Simulation summary

| Compound | Space group | Case | Functional | Average volume per atom [Å3/atom] |
|---|---|---|---|---|
| Al3BN3Sb | P3m1 | - | r²SCAN | 13.0 |
| trigonal LiHgBiF6 | P3 | -0.5% axial strain in the [0001] direction | r²SCAN | 12.2 |